Calculated properties

- initially bare Si(111), with adatoms and rest atoms (2×2), after adsorbing 15.6 Cl per nm², reaction 1/2 Cl2(g) → Cl(surface), 1.53 nm² cell: RPBE//r²SCAN+rVV10 (remark: r2SCAN+rVV10 missed its lab check on metals; a rebuilt layer, which a real surface needn't reach) mean reaction energy (from zero up to this coverage) -1.59 eV, mean reaction energy (from 11.7 per nm² up to this coverage) -0.76 eV
- B3 aluminum antimonide, point defect Mn_i: DD-RSH-CAM (remark: a lower state may be missing; spin-orbit coupling matters here, and is left out; a less sure level; less sure for a partly filled d or f shell; this method missed its lab check) transition level above valence band (+2/+1) 0.91 eV, transition level below conduction band (+2/+1) 0.88 eV
- aminated m-HfO2(001) (bridging NH2: 3.8 nm⁻², bridging OH: 3.8 nm⁻²), band of the wag of NH2 bonded to two Hf (2 modes per cell) at the reacting site after the step N-H* + HfCl4 → N-HfCl3* + HCl, cell area 1.1 nm²: DFT (PBEsol) (remark: not checked against measurements; the product may have lower forms; rough, from few k-points) infrared intensity (per cell, summed over both in-plane directions) 570 km/mol
- Al(111)/wz-AlN(0001)/Al(111) heterostructure under short-circuit conditions, 12 cation planes thick, fcc Al strained to fit the film, abrupt single-domain model, at the interface that the polarization points away from: r²SCAN+rVV10 (remark: not checked against measurements; an electrode reconstructed) areal density of contacts from the film's N to the electrode's Al 12.0 per nm², shortest length of contacts from the film's N to the electrode's Al 1.91 Å, mean length of contacts from the film's N to the electrode's Al 1.93 Å, areal density of contacts from the film's Al to the electrode's Al 3.4 per nm², shortest length of contacts from the film's Al to the electrode's Al 2.90 Å, mean length of contacts from the film's Al to the electrode's Al 2.90 Å
- 2H-molybdenum disulfide, Ti_Mo-N_S pair, 2H polytype, at the measured lattice, charge -1, Cs symmetry, local vibrational mode: the 2nd highest of 5, mainly a stretch of Ti-N: hybrid DFT (HSE06) harmonic wavenumber 582 cm-1
- a-In–Ga–Zn–O with cation ratio In:Ga:Zn = 2:1:3, 10 non-hydroxyl O atoms (those within 4 Å of the defect) at interstitial H (charge -1; as a hydroxyl; nearest metals Zn at 2.6 Å, Zn at 2.6 Å, In at 2.6 Å, In at 2.8 Å and In at 2.8 Å): DFT (r2SCAN) (remark: not checked against measurements; a learned potential made the glass; it may ionize in a larger cell; metals trap two of the electrons, and in HSE06 such forms are almost never as stable as charge +1; includes a lasting rearrangement of the glass; without the cell's charged background, about 0.2 eV higher per unit of positive charge) mean initial-state O 1s binding-energy shift (relative to the same atoms without the defect) 0.04 eV
- solid AlCe(OtBu)7, molecular crystal, space group R3, 1 formula unit per primitive cell: r²SCAN+rVV10//rev-vdW-DF2 (remark: the same calculation in rev-vdW-DF2 missed its lab check on differences between like compounds; melting and decomposition are ignored) log10 of the vapor pressure in Pa (25 °C) -8.2, log10 of the vapor pressure in Pa (175 °C) 0.6, log10 of the vapor pressure in Pa (225 °C) 2.4, log10 of the vapor pressure in Pa (275 °C) 3.8, sublimation temperature at a vapor pressure of 1 Torr 490 K
- a-Ga-Zn-O (cation ratio Ga:Zn = 1:5), Zn atom (bonded to 4 O; 3.38 Å from the defect) at an O vacancy holding one H (charge +1; as H on metal; the missing O was bonded to 1 Ga and 3 Zn; nearest metals Ga at 1.7 Å, Zn at 2.0 Å, Zn at 2.3 Å, Zn at 2.4 Å and Zn at 3.4 Å): HSE06 on r²SCAN geometries (remark: such values missed their lab check; a learned potential made the glass) quadrupole coupling C_Q of ⁶⁷Zn -14.0 MHz
- the reaction SiH3Cl* → SiH3* + Cl* on Si-terminated tetragonal WSi2(112) precovered with 16.9 F per nm², 1.24 nm² cell: rev-vdW-DF2 (remark: this method missed its lab check on clean surfaces' barriers; the surface itself rearranges; the layer has a lower arrangement that the search missed; the layer rearranges into a higher form than its reference, and a lower one may exist; may include a further rebuilding of the surface) activation barrier from the adsorbed reactant 4.15 eV
- bimolecular gas-phase exchange PtF6 + AlI3 → PtF5I + AlFI2: PW6B95-D3(BJ) on a saddle from the learned potential OrbMol-v2 (remark: not checked against measurements; DFT didn't confirm this saddle; strong spin-orbit coupling is left out) transition-state electronic energy relative to the separated reactants (triplet path) -233.6 kJ/mol
- HfZrO4 (Pc), Sc on Hf's site, net spin 2 μB at charge +1 and 1 μB at charge 0: HSE06 + one-dimensional multiphonon theory (remark: the same atoms are lower as another defect; the host also self-traps holes; from an extrapolated curve; such values missed their lab check badly, and real capture can be far faster) direct multiphonon capture cross-section at 300 K (hole capture at charge 0) 1.6e-15 cm², direct multiphonon capture cross-section at 150 K (hole capture at charge 0) 1e-15 cm², direct multiphonon capture cross-section at 450 K (hole capture at charge 0) 2.2e-15 cm², direct multiphonon capture coefficient at 300 K (hole capture at charge 0) 1.2e-08 cm³/s, activation energy of the capture cross-section near 300 K (hole capture at charge 0) 0.02 eV
- wurtzite aluminum nitride, point defect Ce_Al, neutral charge state with 1 unpaired electron: DFT (r2SCAN) displacement of Ce from the lattice site 0.00 Å
- amorphous sp² network of BN, reaction B-N + HCl → B-Cl + H-N of one molecule with one B-N bond, for cleavage of one 1.44 Å bond selected for a low transition-state energy, where the attacked B has 3 N neighbors and the departing N has 3 B neighbors, with angles of 106° and 112° to the bond at that N: r²SCAN+rVV10 (remark: this method missed its lab check on reaction energies; the glass is a bond-switching model) reaction energy (from the free gas and the empty glass, negative if favourable) -1.32 eV
- β-Si3N4(0001) with 6.0 F and 6.0 NH per nm², etch step (*N)2SiF2 + HF(g) + HF(g) → (*N)SiF3 + *NH + HF(g) (HF breaking the Si-N back bond, with a second HF as the proton's relay; once the site has reacted with 1 HF; the site also has a dative bond to *NH2), 1.50 nm² cell: HSE06-D3(BJ)//r²SCAN+rVV10 with a ωB97M-V cluster correction (remark: not checked against measurements; other bonds change too) reaction energy (from the separated reactants to the separated products) -1.49 eV, reaction energy (from the separated reactants to the adsorbed products, before desorption) -1.82 eV, desorption energy of the gaseous product 0.32 eV
- sixfold-coordinated site on GaF3(01-12), reaction Ga(acac)* + F* + Sn(acac)2(g) → Ga(acac)2* + SnF(acac)(g) at a top Ga atom (originally bonded to 6 F), 2.01 nm² surface cell: rev-vdW-DF2//r²SCAN+rVV10 (remark: not checked against measurements; a state may be metastable) reaction energy of the ligand's uptake -0.44 eV
- CH3OH(ads) → CH2OH(ads) + H(ads) on Mo(110) at a (CH3)3CN precoverage of 2.9 nm⁻², surface cell area 1.75 nm²: rev-vdW-DF2 (remark: this method missed its lab check on clean surfaces' barriers) activation barrier from the adsorbed reactant 0.81 eV, reverse activation barrier from the separately adsorbed products 1.52 eV, energy of the transition state relative to the gas-phase reactant 0.34 eV